MEAM (force field) gives Fe$_5$MnCoNi$_5$ (#8) a mean atomic volume of 11.5 Å3/atom.

GAM gives ordered Mg$_{0.2}$Cd$_{0.4}$Zn$_{0.4}$S (#8) a hole effective mass (harmonic mean over directions) of 0.546 m_e.

PBEsol+DMFT gives Pd replacing Ni (PdNi) (site 2 of 2) in α-NiMoO$_4$ (1 of 4 replaced) a long-time d-shell moment in the paramagnet (maximum over sites) of 1.849 μB and a largest instantaneous d-shell moment m$_{inst}$ of 1.898 μB.

r2SCAN+D4 gives a (10-10) slab of wurtzite BP (11.0 Å slab) an E$_{vac}$ − E$_{VBM}$ of 5.17 eV.

DFT-PBEsol gives a (110) slab of SrSnS$_2$ (#11) (8.8 Å slab) an average nearest-neighbor distance of 2.757 Å, a separation of the film's two opposite outermost atomic planes of 5.875 Å and a closest atom–atom distance of 2.548 Å.

r2SCAN+D3(BJ) gives a sheet of TaMoS$_2$Se$_2$ (#10) (1L) (remark: doubtful) a work function φ of 5.97 eV.

r2SCAN+D3(BJ)-ATM predicts that a neutral In monovacancy (VIn) in Sc$_2$InN$_3$ (#123) (48 atoms per supercell) (remark: doubtful) has a total magnetization of the cell of 0.174 μB and a largest on-site spin moment of 0.041 μB.

r2SCAN+D3(BJ) gives Te substituting for Sb (site 6 of 8) in In2Ga3Al3Sb8 (P1) (1 in 16) (remark: doubtful: it includes the strain energy of another functional's geometry) a substitution energy of 0.30 eV.

HSE12s+SOC gives the (100) surface of YNi2Al2 (I4/mmm) (7.9 Å film) a work function φ of 3.92 eV.

vdW-DF-cx gives HfN (P63/mmc) a density of electronic states g(E) within roughly 0.2 eV on either side of the Fermi level of 0.258 states/eV per atom.

DFT-HSE06 gives the (110) surface of Ta2AuAl (P4mm) (8.0 Å film) a work function φ of 4.48 eV.

DFT-r2SCAN gives Lu$_4$Te$_3$SO$_3$ (#5) a heat of formation of -2.50 eV/atom.